Calculated properties

At the HSE06 level, B(N) in h-boron nitride (P6₃/mmc) (at the measured lattice, charge +1, spin 1/2, about C1 symmetry, nucleus: B with 2 N at 1.41 to 1.44 Å and 1 B at 1.71 Å, 1.71 Å from the atom with the most spin) (remark: the state is in doubt; in a test radical the isotropic part was over 25% off the all-electron value) shows an isotropic ¹¹B hyperfine coupling constant of 78.2 MHz and a ¹¹B anisotropic hyperfine constant b (A∥ = a + 2b) of 13.1 MHz.